DFT results

zinc on the hafnium site near the interface of a-HfO2 on a-InGaZnO4, d = 2.6 Å from interface 2 into a-HfO2, local coordination 6 × O by TASK (remark: one site in one model; shallow levels aren't counted; includes a wider rearrangement of the stack) -> preferred charge state for a Fermi level at the valence band top of amorphous InGaZnO4 1 e, stable charge state at the CBM of amorphous InGaZnO4 -2 e
N interstitial near the amorphous SiO2/amorphous InGaZnO4 interface, 1.8 Å into the amorphous InGaZnO4 from interface 2, bonded to 1 Ga + 2 O at charge +3, bonded to 1 In + 1 O + 1 Si + 1 Zn at charge -1 by TASK (remark: one site in one model; shallow levels aren't counted; includes a wider rearrangement of the stack; a more oxidized form may be more stable; its depth differs with its charge) -> preferred charge state for a Fermi level at the valence band top of amorphous InGaZnO4 3 e, stable charge state at the CBM of amorphous InGaZnO4 -1 e